{"formula": "ScTiOs2(331) surface", "sg": "Fm-3m", "xc": "PBEsol", "electron work function [eV]": 4.1}
{"formula": "Tm5Pb3Ge(11-22) surface", "sg": "P63/mcm", "xc": "PBEsol", "electron work function [eV]": 3.8}